With MACE-MPA-0 (machine-learned potential), we obtain for KLiTi$_{4}$O$_{8}$ [F$\bar{4}$3m, no. 216] (remark: without LO-TO splitting) a highest zone-center phonon frequency of 700 cm-1.